Computed values

r2SCAN with semicore states predicts that an O atom (bonded to 1 Ga and 3 Zn at 1.87 to 2.28 Å) in a-GaZnO (Ga:Zn = 1:5) (non-defective cell, melt-quench realization 6) (remark: such values missed their lab check; a learned potential made the glass) has a quadrupole coupling C_Q of ¹⁷O of 3.27 MHz. LAK on r2SCAN geometries gives an O atom (bonded to 4 In; 3.66 Å from the defect) at an O vacancy (charge 0; the missing O was bonded to 3 In and 1 Zn; nearest metals In at 2.0 Å, In at 2.1 Å, In at 2.5 Å, Zn at 2.8 Å and In at 3.0 Å) in amorphous In-Zn oxide (In:Zn = 2:1) (remark: such values missed their lab check; a learned potential made the glass; it may ionize in a larger cell) a quadrupole coupling C_Q of ¹⁷O of 1.58 MHz.